HSE06 ΔSCF on r2SCAN+rVV10 geometries run on a-HfO2 (6.7 F/nm²), surface Hf atom (bonded to 5 O and F, and to N of the adsorbate; 3.4 Å below the adsorbate-free surface's top heavy atom) beside intact adsorbed NF3, adsorbed at a surface density of 0.84 × 10¹⁴ per cm² (remark: its lab check passed, but had no case like this; one small patch, and a learned potential made the glass; the surface is metastable, as it has a lower form; at best metastable, as a reacted form is lower; less sure for a transition metal in a compound) finished: Hf 4f7/2 binding energy shift relative to the substrate peak = 0.71 eV